DFT results

Crystal & Method & Remark & Bond dissociation energy at 0 K [eV] \\
\hline
cleavage of the SiH2Cl–Cl bond in gas-phase SiH2Cl2 & PBE0-D3(BJ)//ωB97X-D3(BJ) & not checked against measurements & 4.61 \\
the gas-phase dissociation NiCl2(NHMe2) → NiCl(NHMe2) + Cl & B2GP-PLYP-D3(BJ)//ωB97X-D3(BJ) & not checked against measurements & 2.89 \\
cleavage of the MgF–F bond in gas-phase MgF2 & B2GP-PLYP-D3(BJ)//ωB97X-D3(BJ) & not checked against measurements & 5.92 \\
the gas-phase dissociation ScCl3(C2H4) → ScCl3 + C2H4 & PBE0-D3(BJ)//ωB97X-D3(BJ) & not checked against measurements & 0.83 \\